{"compound": "NiMn2Se4", "space_group": "Fd-3m", "method": "WC", "remark": "doubtful", "electronic density of states near the Fermi level (within about 0.4 eV) [states/eV per atom]": 0.518, "spin polarization near the Fermi level [%]": 46.21, "largest on-site spin moment [μB]": 3.433}